Computed values

B on Ga's site next to Sn on Ga's site in wurtzite GaN in P63mc (charge +1, C1 symmetry, local vibrational mode: the 3rd highest of 7) was studied in r2SCAN (remark: may lie within the host's longitudinal optical band), where its mode kinetic energy fraction on the defect B equals 0.28, its fraction of the mode's kinetic energy on one N atom 1.63 Å from the defect B atom equals 0.13, its fraction of the mode's kinetic energy on one N atom 1.67 Å from the defect B atom equals 0.11, its fraction of the mode's kinetic energy on one N atom 1.65 Å from the defect B atom equals 0.09, its fraction of the mode's kinetic energy on one N atom 1.70 Å from the defect B atom equals 0.03 and its vibration angle of the defect's B atom with respect to the c-axis equals 64 deg.